HSE06 predicts that Ca3Pd2 (Immm) has a lowest q = 0 optical phonon frequency ν_opt (minus sign if imaginary) of 57.41 cm^-1.